We ran DFT (PBEsol) on MnFeNi6 (P4/mmm) (-0.5% biaxial strain in the (001) plane) and found that its strain along the (001) plane normal is 0.551 %. When AuO2 (No. 166) is calculated with r2SCAN meta-GGA (remark: doubtful: it includes the strain energy of another functional's geometry), the total energy per atom relative to the Fmmm (form 1) polymorph is -81.18 meV atom⁻¹. When PtPd2Ni5Si8 (Pm) (-4.5% biaxial strain in the (100) plane) is calculated with PET-OMat-S (machine-learned potential), the mean atomic volume is 12.8 Å³/atom. We ran DFT (PBEsol) on CuPt-ordered InGaSb2 and found that its lowest ω_opt(Γ) (< 0 if imaginary) is 34.25 cm⁻¹. When In3GaSe3S (No. 156) (+0.75% biaxial strain in the (0001) plane) is calculated with SevenNet-l3i5+D3(BJ) (machine-learned potential), the E_strain is 0.917 meV atom⁻¹ and the mean in-plane stress σ_∥ (positive = tensile) is 0.680 GPa. We ran DFT (PBE) on Ga3AlP4 (Amm2) (+2% biaxial strain in the (001) plane) and found that its mean atomic volume is 21.3 Å³/atom. When InSc2N3 (Immm) is calculated with DFT (PBEsol) (remark: without LO-TO splitting), the top zone-centre optical mode is 547 cm⁻¹. We ran HSE06@PBE on Li8HfO6 (No. 148) (+1.2% biaxial strain in the (0001) plane) and found that its theoretical E_gap is 7.25 eV. We ran DFT (PBEsol) on Ga5AsSb4 (No. 160) and found that its mean atomic volume is 27.4 Å³/atom. When PtAu3Bi2Sn2 (P3m1) is calculated with DFT (PBE), the mean atomic volume is 24.6 Å³/atom. When NiCuZn4 (P6/mmm) is calculated with DFT (PBE), the lattice parameter a is 4.189 Å, the c-axis lattice parameter is 5.232 Å, the crystal density is 8.014 g/cc and the mean distance to the closest neighbouring atom is 2.484 Å. When hcp Pd (No. 194) (+4.5% shear strain between [1-100] and [0001]) is calculated with MEAM (force field), the lowest ω_opt(Γ) (< 0 if imaginary) is 83.54 cm⁻¹. We ran DFT-LDA on MgPt3N3F3 (Pm) (-3% biaxial strain in the (001) plane) and found that its mean atomic volume is 12.2 Å³/atom. When a sheet of TiSSe (+2.4% uniaxial strain in its plane, at right angles to a shortest lattice vector, other dimensions held) is calculated with DFT (PBEsol), the electron work function is 5.51 eV. We ran DFT (PBEsol) on NiCo2S4 (Fd-3m) (-3.6% biaxial strain in the (110) plane, other dimensions held) (remark: doubtful) and found that its E_strain is 43.12 meV atom⁻¹. When Ti2VCN2 (P3m1) is calculated with PET-OMAD-S (machine-learned potential), the bulk modulus is 276 GPa. We ran PET-OMat-S (machine-learned potential) on ZrRuC (No. 189) (+1.2% biaxial strain in the (11-20) plane) and found that its mean atomic volume is 13.0 Å³/atom. We ran PBE+D3(BJ) on InBAl2P4 (No. 156) and found that its mean atomic volume is 19.2 Å³/atom. When BaCaNb2O6 (No. 123) is calculated with DFT (PBEsol), the E_form is -2.89 eV/atom. We ran MACE-MPA-0 (machine-learned potential) on NaZn2Ge2 (No. 139) (+2% uniaxial strain along [001], other dimensions held) and found that its lowest ω_opt(Γ) (< 0 if imaginary) is 23.76 cm⁻¹. When TaSiC2 (No. 156) (+1% biaxial strain in the (0001) plane) is calculated with DFT (PBE), the DOS within ~0.4 eV of E_F is 0.287 states/eV per atom. We ran DFT (PBE) on wurtzite AlAs and found that its theoretical E_gap is 1.68 eV. In experiments on AlAs (F-43m), the band gap is 2.16 eV (298 K). When Bi2InGaO6 (No. 187) is calculated with DFT (PBEsol), the E_form is -1.42 eV/atom. When MgMnRu3O8 (No. 186) is calculated with PBE+U, the E_form is -1.75 eV/atom.